DFT results

Task: estimate the GGA-PBEsol result for F atom adsorption on the (111) surface of iridium in No. 225 (F* in the middle of the terrace (CN = 1 to terrace Ir), one adsorbate per 8.1 Å step length, non-reconstructed (332) vicinal slab, 12.5 Å terraces, close-packed B-step with a triangular microfacet) (remark: converged only to about 0.04 eV).
Answer: change in the work function from the clean surface's 0.32 eV

Q: What does GGA-PBEsol give for the solute In on the (111) surface of Rh in Fm-3m (unreconstructed, with the B step (close-packed, with a triangular microfacet), on the vicinal (332) surface with terraces 12.3 Å wide, one In per 8.0 Å of step, with In in place of a step-edge Rh atom) (remark: converged only to about 0.04 eV)?
A: The change in the work function from the clean surface's is -0.02 eV.

Q: What does GGA-PBEsol give for lead as a solute on the (111) face of copper in No. 225 (Pb adatom in a terrace hcp hollow of the unreconstructed stepped (332) surface, 11.7 Å terraces separated by close-packed B steps with triangular microfacets, one adatom per 7.6 Å of step) (remark: converged only to about 0.04 eV)?
A: The change in the work function from the clean surface's is -0.34 eV.

Task: estimate the GGA-PBEsol result for molybdenum as a solute on the (110) face of wolfram in No. 229 (Mo embedded in the topmost layer at the base of the step, replacing one W, Mo–Mo spacing 8.2 Å along the step, steps running along [1$\bar{1}$1] between 11.6 Å terraces on non-reconstructed vicinal (5 4 $\bar{1}$)) (remark: converged only to about 0.04 eV).
Answer: change in the work function from the clean surface's 0.00 eV

Task: estimate the GGA-PBEsol result for Cl atom adsorption on the (100) surface of titanium(III) nitride in No. 225 (Cl adsorbed in the middle of the terrace on unreconstructed vicinal (501), binding to 1 terrace Ti, 10.5 Å wide terraces, one Cl every 8.4 Å along the [010] step direction) (remark: converged only to about 0.04 eV).
Answer: change in the work function from the clean surface's (the lower of its 2 distinct values) 0.91 eV and change in the work function from the clean surface's (the higher of its 2 distinct values) 1.11 eV